Calculated properties

formula	system	functional	remark	transition-state destabilization relative to the clean surface, both energies referenced to the gas (positive = less stable) [eV]
CH₂C(C)CHC* → CH₂CCHC* + C* on O-precovered Ru(0001) (9.8 O/nm²)	1.02 nm² cell	optB88-vdW//rev-vdW-DF2	the same calculation in rev-vdW-DF2 missed its lab check on clean surfaces' barriers; the barrier may be too high, as the path starts above the reactants' lowest state	2.48
reaction Ir(acac)3* → Ir(CH3C(O)CC(CH3)O)(acac)2* + H* on Ir(111) precovered with 3.7 NH per nm²	1.61 nm² cell, acac: acetylacetonate	RPBE//rev-vdW-DF2	the layer rearranges into a higher form than its reference, and a lower one may exist; the search may have missed a lower arrangement of the layer; it binds differently on the clean surface	1.34
the reaction MoCl4* + Zn* → MoCl3* + ZnCl* on Mo(110) precovered with 14.3 Zn per nm²	1.12 nm² cell	RPBE//rev-vdW-DF2	the clean surface's value is doubtful	3.66
reaction OH* → H* + O* on Si-terminated tetragonal MoSi2(112) precovered with 14.5 O per nm²	1.24 nm² cell	r2SCAN+rVV10//rev-vdW-DF2	the same calculation in rev-vdW-DF2 missed its lab check on clean surfaces' barriers; the layer has a lower arrangement that the search missed; the surface itself rearranges; counts from the reactant's rearranged layer; the top may be too high, as its layer is in a higher form than the reactant's; may include a further rebuilding of the surface	-0.18
breakdown of RhCl(CO)₂* into RhCl(CO)* and CO* on an Rh(111) surface carrying a preadsorbed Cl layer of 6.0 atoms per nm²	1.01 nm² cell	r2SCAN+rVV10//rev-vdW-DF2	the same calculation in rev-vdW-DF2 missed its lab check on clean surfaces' barriers; the slab's lower magnetic state isn't used	1.72
reaction Cu(iPr-amd)* → Cu(CH3CH(CH2)NC(CH3)NCH(CH3)CH3)* + H* on Al-terminated θ-CuAl2(001) precovered with 15.9 Al per nm²	1.83 nm² cell, iPr-amd: N,N'-diisopropylacetamidinate	rev-vdW-DF2	this method missed its lab check on clean surfaces' barriers; the clean surface was searched harder than the layer	0.24